r2SCAN with HSE06 band edges predicts that Er on Be's site in wurtzite BeO (P63mc) (remark: the host's gap may be too narrow; the carriers may be the host's own; this method missed its lab check; 4f levels left out) has a (+1/0) donor level above the valence band of 8.03 eV and a (+1/0) donor level below the conduction band of 1.54 eV. HSE06 hybrid DFT predicts that Al on Hf's site in HfO2 (Pca21) (net spin 2 μB at charge +1 and 1 μB at charge 0) (remark: the same atoms are lower as another defect; the host itself traps this carrier about as well) has a (+1/0) donor level above the valence band of 0.49 eV and a (+1/0) donor level below the conduction band of 5.60 eV. HSE06 on r2SCAN geometries predicts that an extra Zn atom in amorphous Zr2Al2O7 (mean over cells' lowest sites) (remark: not checked against measurements; a learned potential made the glass; charge or spin leaves the guest in some cells) has a (+2/0) transition level above the valence band of 4.06 eV. r2SCAN with HSE06 band edges + a polaron self-interaction correction gives Ca replacing B in Al<sub>7</sub>BN<sub>8</sub> (Cm) (chemically ordered alloy) (remark: the host's gap may be too narrow; this method missed its lab check) a (0/-1) acceptor level above the valence band of 0.95 eV and a (0/-1) acceptor level below the conduction band of 4.13 eV.